Q: What does r2SCAN+rVV10 give for orthorhombic CuS (Cmcm, #63)?
A: The volumetric mass density is 4.81 g/cm3, the decomposition energy (negative if stable) is 7 meV/atom, the atomisation energy per atom is 3.89 eV/atom and the D(E$_{F}$) is 0.28 per eV per atom.
In experiments on CuS (P63/mmc), the cohesive energy is 670.2 kJ/mol (298 K). In experiments on CuS (covellite, P63/mmc), the density is 4.68 g/cm³ (specific gravity).

Q: What does r2SCAN+rVV10 give for PtIn$_{2}$I$_{6}$ (R$\bar{3}$, #148)?
A: The formation energy from the elements is -0.3 eV/atom.

Task: estimate the r2SCAN, for the best-conducting or the mean polarisation result for BaZn$_{2}$Ge$_{2}$ (I4/mmm, #139).
Answer: lowest plasmon resonance energy (max-conductivity or avg. polarization) 12.73 eV

Q: What does r2SCAN meta-GGA give for BaBeAlI$_{7}$ (P1, #1)?
A: The ε$_{∞}$ is 3.61.

Q: What does G0W0 with the Bethe-Salpeter equation (from r2SCAN) give for RuCd$_{2}$H$_{6}$ (R$\bar{3}$, #148)?
A: The lowest direct exciton energy (G0W0+BSE) is 3.65 eV and the computed binding energy of the exciton associated with the optical gap is 0.36 eV.

Q: What does r2SCAN+rVV10 give for Ca2LaP2 (P-3m1)?
A: The volumetric mass density is 2.92 g/cm3, the decomposition energy (negative if stable) is 90 meV/atom, the atomisation energy per atom is 4.47 eV/atom and the D(E$_{F}$) is 0.27 per eV per atom.

Task: estimate the GGA-PBEsol result for AuPbSb (P63/mmc).
Answer: volumetric mass density 11.06 g/cm3 and D(E$_{F}$) 0.177 per eV per atom

Task: estimate the r2SCAN+rVV10 result for Li$_{2}$PtTe (Cmcm, #63).
Answer: average volume per atom 19 A^3/atom

Q: What does r2SCAN+rVV10 with independent particles and HSE06's gap give for Sr$_{3}$Ga$_{2}$Se$_{6}$ (C2/c, #15)?
A: The independent-particle electronic dielectric constant is 5.62, the Abbe number is 13.0, the difference in optical absorption threshold between polarizations is 0.30 eV, the photovoltaic efficiency limit for an absorber thickness of 500 nm is 2.2 % and the α(589 nm) is 0.00 per μm.

Task: estimate the r2SCAN+rVV10, for the best-conducting or the mean polarisation result for Sb$_{2}$Br$_{9}$ (P$\bar{3}$m1, #164).
Answer: lowest plasmon resonance energy (max-conductivity or avg. polarization) 13.80 eV

Q: What does r2SCAN with spin-orbit coupling give for InSn$_{2}$Se$_{2}$Br (P3m1, #156)?
A: The electronic band gap E$_{g}$ at the r²SCAN+SOC level is 0.00 eV.

Q: What does r2SCAN meta-GGA give for NaCo(CO3)2 (P-31c)?
A: The formation energy from the elements is -1.5 eV/atom.